Calculated properties

[strained cells' stresses (r²SCAN)] Cu2ZnGeTeS3 in P1, no. 1, temperature: 600, bands: hse06, carriers: electrons, doping: 19: longitudinal elastic constant supplied to AMSET = 118 GPa
[strained cells' stresses (r²SCAN+rVV10)] Cd2Zn2Te3Se in C2: longitudinal elastic constant supplied to AMSET = 76 GPa